Calculated properties

r²SCAN-L run on Y2Pd6B (Fm-3m, #225), neutral antisite Pd on the Y sublattice (Pd_{Y}), 36-atom cell finished: N(E) within ~0.4 eV of EF = 0.401 states/eV per atom
HSE06 run on SrZnC2N4 (P21/m, #11) finished: a = 3.617 Å, cell length b = 6.466 Å, length of lattice vector c = 10.11 Å